PET-OMat-S (machine-learned potential) predicts that SnSi11 (space group P3m1) (-2.25% biaxial strain in the (0001) plane) has a strain energy E_s of 12.82 meV/atom and an average in-plane stress (σ_xx + σ_yy)/2 (tensile > 0) of -4.462 GPa.